Calculated properties

| crystal | space group | case | functional | remark | result |
|---|---|---|---|---|---|
| WPtCd | P4/nmm | -1.5% biaxial strain in the (001) plane | HSE06 | without LO-TO splitting | highest-frequency Γ mode without LO–TO splitting 229 cm⁻¹ |
| trigonal Co2Al3 | P-3m1 | - | PBEsol | - | ΔH_f -0.45 eV per atom |
| trigonal Ti6N | P-31m | - | LDA (VWN) | - | theoretical band-gap energy 0.00 eV |
| Sc3InN4 | Pm-3m | at 2.5 GPa | HSE06 | - | theoretical band-gap energy 1.41 eV |
| tetragonal SnYCd2N | P4/mmm | - | LDA | doubtful: it includes the strain energy of another functional's geometry | ΔH_f -0.39 eV per atom |
| half-Heusler GaPtTa | - | - | MS2 | - | ΔH_f -0.58 eV per atom |
| rhombohedral Ga2InB2As5 | R3m | under 6 GPa | HSE06 | - | atomic volume 18.8 Å3/atom |
| orthorhombic AlAsO4 | Cmmm | - | TASK | - | theoretical band-gap energy 2.96 eV |
| rock salt SnSe | Fm-3m | uniaxial [111] strain of -4.5%, laterally clamped | optPBE-vdW | without LO-TO splitting | highest-frequency Γ mode without LO–TO splitting 54 cm⁻¹ |
| triclinic Hf2Te2Se5S3 | P1 | - | HSE06+D3(BJ) | doubtful: it includes the strain energy of another functional's geometry | energy relative to the composition-weighted average of HfTeSe4 and HfTeS4 in their C2/m forms -3.038 meV/atom |
| monoclinic NbAlO4 | C2/m | -1.5% [010] uniaxial strain | r2SCAN | without LO-TO splitting | highest-frequency Γ mode without LO–TO splitting 935 cm⁻¹ |
| Mg4SeTe3 | R3m | -0.8% biaxial strain in the (0001) plane | DSH | - | theoretical band-gap energy 3.53 eV |
| orthorhombic NiV5 | Cmmm | under 4.5 GPa | PET-OMat-S (machine-learned potential) | - | atomic volume 12.7 Å3/atom |
| CdB2SiO6 | R-3 | - | MACE-MPA-0 (machine-learned potential) | - | incompressibility 160 GPa |
| tetragonal GaZn2Ca3 | P4/mmm | - | PET-OMAD-S (machine-learned potential) | - | minimum optical phonon frequency ω_min at the Γ point (imaginary modes negative) 84.19 cm⁻¹ |
| orthorhombic PbHf | Cmcm | - | r2SCAN | - | N(E) within ~0.2 eV of E_F 0.543 states/eV per atom; average electron speed at the Fermi level 3.451 10⁵ m/s |
| rhombohedral AlTiCe2O6 | R-3 | - | PBEsol | - | magnetic moment per atom 0.30 μB/atom |
| tetragonal La2AsN | P4/mmm | - | PBEsol | - | ΔH_f -1.08 eV per atom |
| tetragonal Ir2NbHfCa | I-4m2 | - | PBEsol | - | incompressibility 147 GPa |
| tetragonal ZnBeGe2As4 | I-42m | - | r2SCAN | - | unit cell dimension a 5.537 angstrom; cell length c 10.99 angstrom; theoretical density 5.120 g/cm^3; ⟨d_NN⟩ 2.321 angstrom |
| tetragonal CuTiZr | P4/mmm | - | HSE06 | - | minimum optical phonon frequency ω_min at the Γ point (imaginary modes negative) 89.82 cm⁻¹ |
| monoclinic Al2CuSe3I | Cm | under 2 GPa | r2SCAN | - | static dielectric constant 7.7 |
| trigonal SnGePb | P3m1 | - | PET-OMat-S (machine-learned potential) | - | atomic volume 34.4 Å3/atom |
| tetragonal SnHg2GeP4 | I-4 | - | MACE-MPA-0 (machine-learned potential) | - | elastic stiffness constant C44 26.40 GPa; Hill-averaged Poisson ratio 0.348; longitudinal wave speed c_L in a polycrystal 3.966 km/s; polycrystalline transverse sound velocity 1.913 km/s; elastic Debye temperature θ_D 220.7 K |